With DFT-PBEsol, we obtain for ordered Sn0.25Ge0.125Si0.625 [Cm, No. 8] a G_VRH of 44.08 GPa and a polycrystalline Young's modulus (Hill) of 109.9 GPa.